Simulation summary

crystal	system	functional	remark	ΔE_B(Al 2p3/2) relative to the substrate line [eV]	initial-state Al 2p3/2 chemical shift referenced to the substrate signal [eV]	ΔBE_final(Al 2p3/2) vs. substrate peak [eV]
chlorinated α-Al₂O₃ (0001), terminal Cl at 5.1 nm⁻², bridging OH at 5.1 nm⁻²	surface Al atom (bonded to 3 O and Cl, and to N of the adsorbate; 1.9 Å below the adsorbate-free surface's top heavy atom) beside the adsorbed product of the step O-H* + SiH2(NEt2)2 → O-SiH2(NEt2)* + HNEt2, areal coverage of 0.73 per square nanometer	r²SCAN ΔSCF on r²SCAN+rVV10 geometries	its lab check passed, but had no case like this; the product may have lower forms	-0.31	-0.28	-0.03